A Ga atom (bonded to 4 O; 1.83 Å from the defect) at an O vacancy holding one H (charge +1; as H on metal; the missing O was bonded to 2 Ga and 1 Zn; nearest metals Ga at 1.8 Å, Ga at 2.0 Å, Zn at 2.7 Å, Zn at 2.9 Å and Zn at 3.2 Å) in amorphous InGaZnO4 quenched at 3 K/ps was studied in LAK on r²SCAN geometries (remark: such values missed their lab check; a learned potential made the glass), where its NQCC C_Q for Ga-71 equals 26.7 MHz.
Within r²SCAN, a Ga atom (bonded to 5 O; 3.56 Å from the defect) at interstitial H (charge -1; as a hydroxyl; nearest metals Ga at 2.4 Å, Ga at 2.7 Å, Ga at 3.6 Å, Ga at 3.7 Å and Ga at 3.7 Å) in amorphous form of Ga2O3 (remark: such values missed their lab check; a learned potential made the glass; metals trap two of the electrons, and in HSE06 such forms are almost never as stable as charge +1) is found to have a NQCC C_Q for Ga-71 of -9.7 MHz and an EFG asymmetry parameter η of 0.84.